Computed values

crystal  space group  system  functional  remark  result
beta-gallium oxide  -  Ni_Ga, defect charge +1, Ga site with CN = 6, host d(Ga–O) = 1.94–2.07 Å  DFT (r2SCAN)  such values missed their lab check, which had only other elements  initial-state Ga 2p core-level binding-energy shift relative to the perfect crystal, averaged over 4 atoms 3.1 Å from the defect center 0.44 eV; initial-state Ga 2p core-level binding-energy shift relative to the perfect crystal, averaged over 3 atoms 3.3 Å from the defect center 0.39 eV; initial-state Ga 2p core-level binding-energy shift relative to the perfect crystal, averaged over 2 atoms 3.4 Å from the defect center 0.45 eV
wurtzite GaN  P63mc  F on N's site next to Zn on Ga's site, charge -1  DFT (r2SCAN)  such values missed their lab check, which had only other elements  Ga 2p binding energy shift relative to defect-free bulk in the initial-state approximation (single atom 2.3 Å from the defect centre) -0.26 eV; initial-state ΔEB(Ga 2p), defective minus perfect crystal, for a single atom 2.5 Å from the defect centre (lower signed value of 2 site types there) -0.63 eV; initial-state Ga 2p core-level binding energy shift relative to the pristine crystal for an atom 2.5 Å from the defect center (higher value of 2 inequivalent site types at that distance) 0.11 eV; Ga 2p binding energy shift relative to defect-free bulk in the initial-state approximation (single atom 3.1 Å from the defect centre) -0.43 eV; Ga 2p binding energy shift relative to defect-free bulk in the initial-state approximation (single atom 3.3 Å from the defect centre) -0.51 eV; Ga 2p binding energy shift relative to defect-free bulk in the initial-state approximation (single atom 3.6 Å from the defect centre) -0.28 eV